DFT results

crystal	system	theory	remark	result
amorphous SiO₂ bearing 4.1 silicon-bound CH₃ groups per square nanometer	C atom (in a molecule with no bond to the surface; bonded to 3 H and O; one of 3 alike) of intact adsorbed SiPh(OMe)3, adsorption density 0.69 nm⁻²	r2SCAN ΔSCF on r2SCAN+rVV10 geometries	its lab check passed, but had no case like this; one small patch, and a learned potential made the glass	core-level C 1s binding energy (from the vacuum level of the adsorbate-free surface, calibrated to one measured line) 291.48 eV
bare Ru(0001)	C atom (bonded to 2 H and C, and to 2 Ru of the surface; one of 2 alike) of intact adsorbed C2H4, coverage 0.99 per nm²	PBEsol ΔSCF on r2SCAN+rVV10 geometries	-	core-level C 1s binding energy (from the Fermi level, calibrated to one measured line) 284.40 eV
amorphous HfO2 with 6.7 OH per nm²	C atom (bonded to H and 2 C; one of 5 alike) of intact adsorbed PhSH, coverage 0.84 per nm²	PBEsol ΔSCF on r2SCAN+rVV10 geometries	its lab check passed, but had no case like this; one small patch, and a learned potential made the glass	core-level C 1s binding energy (from the vacuum level of the adsorbate-free surface, calibrated to one measured line) 289.59 eV
pristine molybdenum (110) substrate	C atom (bonded to H and 2 C) of intact adsorbed HfCp2Me2, adsorption density 0.89 nm⁻²	r2SCAN ΔSCF on r2SCAN+rVV10 geometries	its lab check passed, but had no case like this; partly dissociated, with a bond stretched by over 18%; at best metastable, as a reacted form is lower	core-level C 1s binding energy (from the Fermi level, calibrated to one measured line) 284.24 eV